Calculated properties

BiI3 (Pm-3m) by GGA-PBE -> calculated band-gap energy 0.00 eV; vs experiment: BiI3 (hexagonal, R-3): band gap 1.73 eV (298 K)
RbNaBe₂F₆ (#71) by r²SCAN -> V/N 14.4 Å³ per atom
CdNi(CN)2 (P31m) by r2SCAN+rVV10 -> density 4.56 g/cc, cohesive energy of the solid 4.87 eV per atom
CsKMg2F6 (Fm-3m) by HSE -> calculated smallest direct band-gap energy Eg,dir 8.81 eV, density 3.98 g/cc, decomposition energy ΔEd (compound minus competing phases) 48 meV per atom